Task: estimate the r2SCAN+U and HSE06 result for monoclinic VSi2O6 in C2/c (remark: has imaginary modes).
Answer: high-frequency relative permittivity 3.53, index of refraction (n) 1.88, refractive index anisotropy (Δn) 0.110, sub-gap reflectivity R 0.093, electronic polarizability 11.2 Å³ per formula unit and frequency of the highest polar LO mode 1218 cm-1

Task: estimate the HSE result for ScI3 in R-3.
Answer: high-frequency relative permittivity 4.62, index of refraction (n) 2.15, refractive index anisotropy (Δn) 0.164, sub-gap reflectivity R 0.133 and electronic polarizability 19.8 Å³ per formula unit

Task: estimate the r2SCAN+U and HSE06 result for monoclinic CaNiP4O12 in C2/c.
Answer: high-frequency relative permittivity 2.52, ε_ion 2.90, index of refraction (n) 1.59, refractive index anisotropy (Δn) 0.026, sub-gap reflectivity R 0.052 and electronic polarizability 18.3 Å³ per formula unit

Q: What does r²SCAN give for trigonal Cu2ScInO4 in P-3m1?
A: The high-frequency relative permittivity is 5.25, the ε_ion is 5.29, the index of refraction (n) is 2.29, the refractive index anisotropy (Δn) is 0.203, the sub-gap reflectivity R is 0.154 and the electronic polarizability is 14.8 Å³ per formula unit.